With BLYP, we obtain for the (100) surface of Sr2Cu3O5 in Cmmm (5.8 Å film) a density of states within about 0.2 eV of the Fermi level of 0.385 states/eV per atom.
Calculations on a neutral H interstitial defect (H_i) in AsBaO6Sb in P312 (27-atom simulation cell) with r2SCAN yield a net spin moment of the cell of 1 μB and a largest spin moment on one atom of 0.200 μB.
With HSE06, we obtain for the (11-20) surface of Sr2Au2PAs in P-6m2 (8.8 Å film) an ionization potential of 3.93 eV.
With MACE-MPA-0 (machine-learned potential), we obtain for the (100) surface of MgVGe in P4/nmm (7.6 Å film) a surface energy of 1.33 J/m².
Calculations on a neutral H interstitial defect (H_i) in Hf2Mg2Ti in I4/mmm (25-atom simulation cell, with respect to the elemental phases) with PBEsol yield a formation energy of -0.74 eV.
With r2SCAN, we obtain for Pd4VW in P4/mmm a lattice constant a of 2.734 Å, a lattice constant c of 11.74 Å, a density of 12.49 g/cm³, a mean distance to the nearest neighbour of 2.693 Å and a shortest distance between two atoms of 2.652 Å.
With PBEsol+DMFT, we obtain for Co2Pd in P-62m a largest lasting moment of a d shell in the paramagnet of 1.346 μB and a largest instantaneous moment of a d shell of 1.808 μB.
With PET-OMat-S (machine-learned potential), we obtain for AsSr in P-6m2 a volume of 31.7 Å³ per atom.
Calculations on C3Cd2HgN6 in C2/m with r2SCAN (remark: doubtful: the cell and its end members may not have kept one structure) yield an energy of mixing from CdCN2 and HgCN2 in the R-3m structure of -0.654 meV/atom.
With PBEsol, we obtain for As2Pt2Sr(010) surface in P2_1/c (film thickness 6.7 Å) a surface energy of 0.84 J/m².
With r2SCAN+SOC, we obtain for In3GaAl4As8 in Pm a formation energy of -0.51 eV per atom.
Calculations on HfP2Sc(11-20) surface in R-3m (film thickness 12.9 Å) with vdW-DF2 yield a work function of 3.87 eV.
Calculations on Cl replacing O (Cl_O) (5-fold site) in perovskite O3VY in Pnma (1/24 substitution) with r2SCAN yield a lattice constant a of 5.744 Å, a lattice constant b of 7.581 Å, a lattice constant c of 5.309 Å, a mean distance from the doped site to its 2 nearest neighbours of 2.305 Å and a change in volume per atom of 2.985 %.
With r2SCAN, we obtain for a neutral B monovacancy (V_B) in B6Fe3Ni20 in Fm-3m (29-atom simulation cell) a density of states within about 0.4 eV of the Fermi level of 0.752 states/eV per atom, a spin polarisation near the Fermi level of -41.88 %, a net spin moment of the cell of 15.98 μB and a largest spin moment on one atom of 3.400 μB.
With r2SCAN+SOC, we obtain for palladium(II) selenide(101) surface in P4_2/mmc (film thickness 12.7 Å) a work function of 5.36 eV.
With r2SCAN+rVV10, we obtain for HfNiRhSn(110) surface in F-43m (film thickness 6.7 Å) a density of states within about 0.2 eV of the Fermi level of 0.617 states/eV per atom.